- B4NPAs2 [R3m]: PET-MAD-S 1.6 (machine-learned potential) volume 11.3 Å3/atom
- MoCo2Al [Fm-3m], uniaxial strain ∥ [001]: +3%: LDA average DOS within approximately ±0.2 eV of the Fermi level 1.106 states/eV per atom, average band velocity magnitude at EF 2.125 10⁵ m/s, spin polarization near the Fermi level -29.97 %, largest local magnetic moment (spin contribution) 0.710 μB, energy relative to the unstrained structure -2.099 meV atom⁻¹, uniaxial stress σ (positive in tension) -1.725 GPa
- L12 NiPt3: AM05 elastic stiffness coefficient c44 127.8 GPa, largest local magnetic moment (spin contribution) 0.702 μB, ν (Hill average) 0.332, polycrystalline longitudinal sound velocity 4.619 km/s, transverse sound velocity vt of the polycrystalline aggregate 2.314 km/s, Debye temperature from elastic constants 321.6 K
- C15 MgZn2: PBE average DOS within approximately ±0.2 eV of the Fermi level 0.247 states/eV per atom
- LaTaO4 [P2/c], -0.5% uniaxial strain along [001]: WC electron effective mass m* 1.54 m_0
- Mn2OS [P21/m]: SevenNet-l3i5 (machine-learned potential) (remark: doubtful: it relaxed to a cell whose proportions differ from the given one's by over 8%) compression modulus 58 GPa
- Ga4B2N3Sb3 [Cm]: PET-MAD-S 1.6 (machine-learned potential) (remark: without LO-TO splitting) maximum zone-center phonon frequency (no LO-TO splitting) 1622 1/cm
- MgZnO2 [R3m], +1.6% biaxial strain in the (0001) plane: PET-MAD-S 1.6 (machine-learned potential) volume 12.1 Å3/atom